Calculated properties

At the PET-OMat-S (machine-learned potential) level, PbTaTe3 in P63/mmc shows a softest optical mode frequency at q = 0 (negative if unstable) of -70.50 cm⁻¹.
At the AM05 level, VFeP in F$\bar{4}$3m shows a softest optical mode frequency at q = 0 (negative if unstable) of 309.1 cm⁻¹.
According to PBE, ordered Mg$_{0.5}$Cd$_{0.25}$Zn$_{0.25}$S in I$\bar{4}$2m ((001) biaxial strain, ε = +1.2%) has a softest optical mode frequency at q = 0 (negative if unstable) of 76.59 cm⁻¹, a mean high-frequency relative permittivity of 4.938, a n$_{avg}$ (long-wavelength limit, mean over directions) of 2.222 and an optical anisotropy Δn (n$_{e}$ − n$_{o}$) of -0.048.
According to PBE, LiMg$_{2}$Pt in Fm$\bar{3}$m (+1% (001) biaxial strain, out-of-plane dimension fixed) has a softest optical mode frequency at q = 0 (negative if unstable) of 144.5 cm⁻¹.
At the PBEsol level, Sc$_{3}$InGa$_{2}$N$_{6}$ in P3m1 shows a softest optical mode frequency at q = 0 (negative if unstable) of 74.14 cm⁻¹, a mean high-frequency relative permittivity of 9.573 and a n$_{avg}$ (long-wavelength limit, mean over directions) of 3.094.
At the PBE level, TaMoN2 in Pmm2 shows a softest optical mode frequency at q = 0 (negative if unstable) of 165.7 cm⁻¹.
At the PBEsol+D3(BJ) level, KMgP in P4/nmm shows a softest optical mode frequency at q = 0 (negative if unstable) of 117.3 cm⁻¹.
At the LDA level, KIn$_{2}$CP in P4mm (remark: doubtful: it relaxed to a cell whose proportions differ from the given one's by over 8%) shows a softest optical mode frequency at q = 0 (negative if unstable) of 62.57 cm⁻¹.